{"compound": "Si(111), with one Cl on each top Si atom", "system": "etch step Cl(g) → Cl (on the site's own Si), with the surface's Si-Si and Si-Si (the named bond) parted, and Si-Cl formed (the first reaction of Cl• near the Si-Si back bond of (*Si)2SiCl2; once the site has reacted with 1 Cl2), 1.15 nm² cell", "method": "r2SCAN+rVV10", "remark": "this method missed its lab check on barriers; an adsorbed atom starts beneath the surface; another bond may react more easily; includes the strain of a crowded layer; its electronic state is in doubt; semilocal DFT tends to lower or remove radicals' barriers", "transition-state energy relative to the final state, ETS − EFS [eV]": 2.53}
{"compound": "gas-phase dissociative electron attachment e⁻ + SiMe2F(NHSiMe3) → SiMe2F + NHSiMe3⁻", "method": "CCSD(T)//ωB97X-D3(BJ)", "remark": "not checked against measurements", "thermochemical threshold at 0 K [eV]": 3.32}
{"compound": "rutile SnO₂", "space_group": "P4₂/mnm", "system": "Zn_Sn center, net magnetization 2 μB (q = 0), 1 μB (q = -1)", "method": "HSE06 + one-dimensional multiphonon theory", "remark": "the same atoms are lower as another defect; the carrier changes its orbital on the way; from an extrapolated curve; near or past the s-wave limit, so it only shows fast capture; such values missed their lab check badly, and real capture can be far faster", "hole-capture cross section of the -1 charge state at room temperature, direct multiphonon process [cm²]": 2.7e-13, "hole-capture cross section of the -1 charge state at 150 K, direct multiphonon process [cm²]": 6.3e-13, "hole-capture cross section of the -1 charge state at 450 K, direct multiphonon process [cm²]": 1.6e-13, "hole capture coefficient Cp at room temperature by direct multiphonon capture, initial charge state -1 [cm³/s]": 2.7e-06, "Ea of the hole-capture cross-section σp(T) around 300 K (initial charge state q = -1) [eV]": -0.03}
{"compound": "hexagonal La₂O₃", "system": "Hf_La–Zr_La, Q = +1, S = 1/2, point group ~Cs", "method": "r2SCAN on HSE06 geometries", "remark": "this charge is never the stable one", "total spin population on the Hf atoms [electrons]": 0.01, "total spin population on the La atoms [electrons]": 0.39, "total spin population on the O atoms [electrons]": 0.43, "total spin population on the Zr atoms [electrons]": 0.17}
{"compound": "dissociation of adsorbed CH₂C into adsorbed CHC and H on the Si/Ti-terminated Ti₅Si₃(0001) surface", "method": "optB88-vdW//rev-vdW-DF2", "remark": "the same calculation in rev-vdW-DF2 missed its lab check; the program warned about an electronic state; an adsorbed atom has sunk below the surface", "reaction barrier measured from the adsorbed reactant [eV]": 0.48}
{"compound": "gaseous Nb(NH2)4", "system": "name: tetraamidoniobium", "method": "binary-encounter-Bethe (BEB) theory on G0W0 levels//ωB97X-D3(BJ)", "remark": "not checked against measurements", "total ionization cross section at an incident electron energy of 50 eV [Å²]": 17.4, "total ionization cross section at an incident electron energy of 70 eV [Å²]": 18.2, "total ionization cross section at an incident electron energy of 100 eV [Å²]": 17.7, "total ionization cross section at an incident electron energy of 200 eV [Å²]": 14.0, "total ionization cross section at an incident electron energy of 500 eV [Å²]": 8.26, "total ionization cross section at an incident electron energy of 1000 eV [Å²]": 5.01}
{"compound": "bare Mo(110)", "system": "band of the in-plane vibration of H bonded to three Mo (mixed with the up-and-down vibration of H bonded to three Mo; the 3rd highest in wavenumber of 3 such; 2 modes per cell) at the reacting site before the step SiH2* → SiH* + H* (earlier: SiH4 dissociates at its bond to H, then the fragment gives H to the face), 1.1 nm² cell", "method": "PBEsol", "remark": "not checked against measurements", "out-of-plane IR intensity per cell [km/mol]": 0.2}
{"compound": "AlZr₃", "space_group": "Pm3̄m", "system": "randomly distributed Al_Zr substitutional defects, c = 5.8/100 per lattice site, or 8% relative to Zr sites only, static ions, directional average", "method": "LDA + Kubo-Greenwood on PBEsol geometries", "residual resistivity ρ0 [μΩ·cm]": 114, "ρ_res/c (c = defect concentration) [μΩ cm per % of sites]": 20}
{"compound": "TiSi₂", "space_group": "P6₂22", "system": "C40-type, [101̄0] tensile loading, transverse and shear stresses relaxed", "method": "PBEsol", "true stress σ at a tensile strain of 15% [GPa]": 24.4, "true stress σ at a tensile strain of 15.6% [GPa]": 24.2, "true stress σ at a tensile strain of 15.9% [GPa]": 24.0, "true stress σ at a tensile strain of 16.2% [GPa]": 23.3, "true stress σ at a tensile strain of 17.5% [GPa]": 21.9}
{"compound": "bare Ge(100), with buckled dimers (p(2×2))", "system": "C atom (in C8H13Pt; bonded to 3 H and C) of reacted Pt(MeCp)Me3 (split into C8H13Pt (on Ge) and CH3 (on Ge)), coverage 0.78 per nm²", "method": "PBEsol ΔSCF on r2SCAN+rVV10 geometries", "remark": "not checked against measurements; other products may be lower", "core-level C 1s binding-energy shift (relative to C bonded to 3 H and C in gaseous Pt(MeCp)Me3) [eV]": -0.52}
{"compound": "N on O's site in amorphous Ga-Zn oxide (Ga:Zn = 1:2)", "system": "mean over sites, Fermi level at the conduction band minimum, against ½N2 and ½O2", "method": "r2SCAN", "remark": "a learned potential made the glass; not checked against measurements, and a related check on crystals missed; a single hole may be bound too weakly", "formation energy of the defect in the 0 charge state [eV]": 4.43}
{"compound": "bare tetragonal SrTiO3(001), TiO2-ended", "system": "ordered monolayer of the alcohol C10H5F17O (R-OH → RO* + H*, R = 1H,1H,2H,2H-perfluorodecyl, H* on a surface anion), surface density 1.65 molecules per nm², 1 in each cell", "method": "r2SCAN+rVV10 on rev-vdW-DF2 geometries", "remark": "this kind of calculation missed its lab check; such changes were mostly too negative", "Φ_coated − Φ_uncoated (step in E_vac at zero band bending) [eV]": 0.05}
{"compound": "SrO", "space_group": "Fm3̄m", "system": "cleavage along the (111) plane, cleavage between adjacent Sr and O planes spaced 1.49 Å apart", "method": "r2SCAN+rVV10 on r2SCAN geometries", "remark": "not checked against measurements; may depend on the slab's thickness", "relaxed work of separation W_sep in the 1×1 surface cell (both surfaces combined) [J m⁻²]": 7.14, "unrelaxed cleavage energy (total for both faces) [J m⁻²]": 8.15}
{"compound": "AlSb", "space_group": "F-43m", "system": "recoiling Sb atom, bonded to 4 Al, 144-atom cell at 0 K, kicked along [-0.08 -1 -0.75], 33° from pointing at a bonded neighbour, on a line that passes 0.7 Å from the Sb atom 4.3 Å ahead, one trajectory after a recoil of 24.8 eV", "method": "r2SCAN molecular dynamics", "PKA displacement magnitude Δr(t = 8.43 fs) [Å]": 0.52, "PKA displacement magnitude Δr(t = 10.27 fs) [Å]": 0.64, "PKA displacement magnitude Δr(t = 16.02 fs) [Å]": 0.97, "PKA displacement magnitude Δr(t = 24.36 fs) [Å]": 1.41, "PKA displacement magnitude Δr(t = 34.54 fs) [Å]": 1.90, "PKA displacement magnitude Δr(t = 50.97 fs) [Å]": 2.56}
{"compound": "In-Zn-O in the amorphous phase (In:Zn at. ratio 2:1)", "system": "O atom (bonded to 3 In and 1 Zn; 3.99 Å from the defect) at an O vacancy holding two H (charge +2; as one H on metal and a hydroxyl; the missing O was bonded to 2 In and 2 Zn; nearest metals Zn at 2.2 Å, In at 2.2 Å, Zn at 2.3 Å, In at 2.6 Å and In at 2.9 Å)", "method": "HSE06 on r2SCAN geometries", "remark": "such values missed their lab check; a learned potential made the glass; includes a lasting rearrangement of the glass", "oxygen-17 quadrupolar coupling C_Q [MHz]": -0.88}
{"compound": "bare amorphous Al2O3", "system": "surface Al atom (bonded to 3 O, and to S of the adsorbate; level with the adsorbate-free surface's top heavy atom) beside reacted EtSH (split into C2H5S (on Al) and H (on O)), coverage 0.90 per nm²", "method": "r2SCAN+rVV10", "remark": "one small patch, and a learned potential made the glass; other products may be lower", "min. Al-O bond distance [Å]": 1.71, "largest bonded Al–O distance [Å]": 1.84, "distance from surface Al to the bonded S atom of the adsorbate [Å]": 2.20}